formula & theory & effective Coulomb repulsion μ* at a phonon energy scale of 25 meV \\
\hline
RbOs2O6 β-pyrochlore & a calculation of the electrons' pair interaction (RPA screening on LDA's bands, with Morel-Anderson retardation) & 0.07 \\